aqueous-phase ligand exchange equilibrium [Al(H₂O)₆]³⁺ + C₂H₆O₂ ⇄ [Al(C₂H₆O₂)(H₂O)₅]³⁺ + H₂O, ligand, in any protonation state: ethylene glycol
functional: r2SCAN-D4/SMD//B3LYP-D4 with 12 explicit outer waters
remark: the same calculation in ωB97M-V/SMD missed its lab check; the method's mean absolute error on like measurements is 1.9 log units
log10 of the binding constant at 25 °C: -1.7

S substituting for Al at the coincidence interface of Al3Sc(111) with Si-terminated 3C-SiC(111), substituting on the most compressed Al site, one solute atom per 1.16 nm², matched at 4:13 surface cells, rotated by 13.9°, SiC strained by 4.1% and 4.1%
functional: DFT-r2SCAN
remark: not checked against measurements; an idealized interface, with no sites tried inside the SiC
segregation energy from a substitutional site in bulk Al3Sc (negative if bound): -0.79 eV

Sb on B's site in free-standing monolayer h-BN
functional: r2SCAN+rVV10 + SOC
remark: the conduction band edge is a weakly bound state; such values missed their lab check
transition level below conduction band (0/-1): 0.27 eV

a single Cu adatom on Ti(0001) under 1.5% of biaxial tension
functional: transition-state theory on RPBE with PBEsol's prefactor
remark: not checked against measurements; only a scale, as the barrier is under 3 kT
rate per path of hopping in the easiest direction (25 °C): 6.2e+11 s⁻¹
rate per path of hopping in the easiest direction (100 °C): 7.9e+11 s⁻¹
rate per path of hopping in the easiest direction (250 °C): 1e+12 s⁻¹
rate per path of hopping in the easiest direction (400 °C): 1.2e+12 s⁻¹

adsorbed SiFN(CH₃)₂ on the Si-terminated (011) facet of IrSi (axes chosen so that b < a < c)
functional: rev-vdW-DF2
remark: this method missed its lab check
formation energy (against CH4(g), NH3(g), SiH4(g), HF(g) and H2(g)): -2.15 eV

ordered Hf₀.₅Zr₀.₅O₂ (P2₁), B at the O position, an ordered alloy, on the 2a site with 2 Zr + 1 Hf + 1 O neighbours at a mean 2.21 Å
functional: DD-RSH-CAM
remark: a charge may not be stable
zero phonon line (hole capture at charge +2): 4.50 eV
relaxation energy (hole capture at charge +2): 1.35 eV
emission peak if radiative (hole capture at charge +2): 3.15 eV
emission width at 300 K (hole capture at charge +2): 0.83 eV

low-density amorphous structure of InGaZnO₄ at 4.75 grams per cubic centimetre, In atom (bonded to 5 O at 2.01 to 2.35 Å), defect-free, quenched sample 2
functional: r2SCAN with semicore states
remark: such values missed their lab check, which had only other elements; a learned potential made the glass
quadrupole coupling C_Q of ¹¹⁵In: -198 MHz

thermal ALD of Rh on Rh(111) from Rh(C2H4)2(acac), then CH3CH2I, then H2, doses: 10 Pa for 2 s then 100 Pa for 10 s then 100 Pa for 10 s, with 5 s purges, acac: acetylacetonate
functional: a mean-field microkinetic model on r2SCAN+rVV10//rev-vdW-DF2 (worse than guessing on published processes)
remark: this model missed its lab check; the model has no sink for the precursor's carbon, so any that stays limits growth; the slab's lower magnetic state isn't used
lowest temperature of the ALD window (scanned from 50 to 400 °C): 175 °C

initially bare NiAl(110), after adsorbing 4.3 H per nm², removal of one surface atom as AlH3(g), 0.92 nm² cell
functional: rev-vdW-DF2//r2SCAN+rVV10
remark: not checked against measurements; an upper bound
removal energy (at the easiest site found, with any ligands taken from the surface): 4.63 eV

a-InGaZnO (In:Ga:Zn = 3:1:2), Zn atom (bonded to 4 O; 3.67 Å from the defect) at interstitial H (charge -1; as a hydroxyl; nearest metals In at 2.6 Å, In at 2.7 Å, In at 3.0 Å, In at 3.0 Å and In at 3.1 Å)
functional: HSE06 on r2SCAN geometries
remark: such values missed their lab check; a learned potential made the glass; the structure isn't a minimum in HSE06; it may ionize in a larger cell; metals trap two of the electrons, and in HSE06 such forms are almost never as stable as charge +1; includes a lasting rearrangement of the glass
quadrupole coupling C_Q of ⁶⁷Zn: 32.7 MHz

β-silicon nitride, Zr at the Si position, net spin 0 μB at charge 0 and 1 μB at charge -1
functional: DD-r2SCAN + one-dimensional multiphonon theory with HSE06 coupling
remark: such values missed their lab check badly, and real capture can be far faster
direct multiphonon capture cross-section at 300 K (electron capture at charge 0): 1.9e-17 cm²

amorphous In-Ga-Zn oxide (In:Ga:Zn = 2:3:1), Zn atom (bonded to 4 O at 1.91 to 2.07 Å), defect-free, quenched sample 1
functional: LAK on r2SCAN geometries
remark: such values missed their lab check; a learned potential made the glass
quadrupole coupling C_Q of ⁶⁷Zn: -26.5 MHz

SiO₂ on (111)-oriented Si, Si atom (bonded to 1 H at 1.53 Å, 1 O at 1.72 Å and 3 Si at 2.33 to 2.50 Å; bonded to the added H; 0.4 Å into the Si from the interface) at interstitial H (charge -1; 0.5 Å into the amorphous SiO2 from the interface) in a stack
functional: HSE06 ΔSCF
remark: atoms' shifts narrowly missed their lab check; one small model of the interface; the frozen core made Si's shifts 12% too large in test molecules
core-level Si 2p binding-energy shift (relative to the mean line inside the Si without the defect): 0.02 eV

isolated neutral Ar–Ga atom pair, lowest electronic state found, classical scattering by the repulsive part of the potential, by centre-of-mass energy
functional: scalar-relativistic Hartree-Fock
remark: not checked against measurements
momentum-transfer cross section (at 100 eV): 3.65 Å²
momentum-transfer cross section (at 300 eV): 2.04 Å²
momentum-transfer cross section (at 1000 eV): 1.03 Å²
momentum-transfer cross section (at 3000 eV): 0.501 Å²

monoclinic HfO2 (P21/c), Si on Hf's site next to a vacancy of O, charge -1, spin 1/2, on the O site with 3 Hf at a mean 2.08 Å, about C1 symmetry, nucleus: O with 1 Si at 1.70 Å and 2 Hf at 2.08 to 2.19 Å, 1.7 Å from the atom with the most spin
functional: r2SCAN on HSE06 geometries
quadrupole coupling eQVzz/h of ¹⁷O: -2.94 MHz
net spin on the atom (in its Voronoi cell): 0.041 electrons

Sn–O bond cleavage in Sn(OH)₃-OSn(OH)₃ (a cluster model of SnO₂) by HF in aqueous solution, 2 further explicit waters, etchant at 1 mol/L, a path on which the metal first binds the new group
functional: r2SCAN-D4/SMD//B3LYP-D4
remark: this method missed its lab check; the metal has fewer neighbors than in many solids, so may react far more easily than its film; the metal may hold too few waters; ωB97M-V's barriers on metals are below measured ones; forms with a further bridge, which can be much lower, were left out
Gibbs energy barrier at 25 °C (largest rise from the reactants or any minimum reached first): 42.9 kJ/mol
log10 of the Eyring rate per bond in s⁻¹ (25 °C, 1 mol/L of etchant): 5.3

a-InGaZnO (In:Ga:Zn = 1:3:2), Ga atom (bonded to 4 O; 3.91 Å from the defect) at interstitial H (charge -1; as H on metal; nearest metals Zn at 1.7 Å, Zn at 1.7 Å, Zn at 2.4 Å, Zn at 3.1 Å and In at 3.1 Å)
functional: DFT-r2SCAN
remark: not checked against measurements; a learned potential made the glass; usually not the lowest form at this charge; without the cell's charged background, about 0.2 eV higher per unit of positive charge; with the core hole its sign may differ
initial-state Ga 1s binding-energy shift (relative to its element's mean in the defect-free film): 0.16 eV
initial-state Ga 1s binding-energy shift (relative to the same atom without the defect): -0.03 eV

surface reaction Ir(CH₂CHCH₂)(CO)₃* + O* ⟶ Ir(CH₂CCH₂)(CO)₃* + OH* on the Ir(111) slab
functional: r2SCAN+rVV10//rev-vdW-DF2
remark: this method puts whole depositions too far uphill; a bond is so stretched that an adsorbate may be little more than its pieces; a ligand is bound by another atom than usual
reaction energy (each species adsorbed separately): -0.03 eV

gaseous C6H6
functional: PBE0-D3(BJ)
dipole moment: 0.00 D
HOMO energy: -7.32 eV
calculated HOMO-LUMO gap: 7.07 eV
zero-point energy: 265.1 kJ/mol
standard entropy at 298 K: 268 J/(mol K)

bare Ru(0001), reaction Ti(NMe2)4 → C8H23N4Ti* + H* (by C-H scission; Ti(NMe2)4 = tetrakis(dimethylamido)titanium) at a full inhibitor layer of aniline (bound by aniline → C6H6N* + ½ H2; 1.9 per nm²), 1.57 nm² cell
functional: r2SCAN+rVV10
reacting C-H distance at the transition state: 1.59 Å
reacting H-Ru distance at the transition state: 1.68 Å
reacting C-Ru distance at the transition state: 2.43 Å

single cobalt adatom on one pseudomorphic layer of Co on Cu(100)
functional: transition-state theory on PBEsol
remark: not checked against measurements; the added element's arrangement is assumed
rate per path of hopping in the easiest direction (25 °C): 0.020 s⁻¹
rate per path of hopping in the easiest direction (100 °C): 14 s⁻¹
rate per path of hopping in the easiest direction (250 °C): 26000 s⁻¹
rate per path of hopping in the easiest direction (400 °C): 1.7e+06 s⁻¹

bixbyite In2O3 (Ia-3), Au on In's site, S6-symmetric In site, charge +2
functional: DFT-PBEsol
distance from Au to O (the 6 nearest O): 2.03 Å
stretching force constant between Au and O (the 6 nearest O): 11.3 eV/Å²

c-Ge (Fd-3m) at a substitutional C doping level of 2.0×10²⁰ cm⁻³ (atomic fraction 0.463%), periodic array of neutral dopants, at the undoped r2SCAN lattice, no spin-orbit coupling, conduction band edge taken at L
functional: TASK on r2SCAN geometries
remark: not checked against measurements
shift of the valence band edge on doping (aligned at the host's cores): -0.007 eV
spectral weight kept by the valence band edge: 99 %
share of the valence band edge on C: 0.4 %
shift of the conduction band edge on doping (aligned at the host's cores): -0.041 eV
spectral weight kept by the conduction band edge: 95 %
share of the conduction band edge on C: 1.0 %

Rh1 Sn1 Zr1 (P6̄2c), r2SCAN structure
functional: LAK
product ρλ of resistivity and mean free path (constant mean free path, along a): 99.4 ×10⁻¹⁶ Ω m²
product ρλ of resistivity and mean free path (constant mean free path, along c): 15.5 ×10⁻¹⁶ Ω m²
product ρλ of resistivity and mean free path (constant mean free path, from the conductivity's mean over directions): 35.4 ×10⁻¹⁶ Ω m²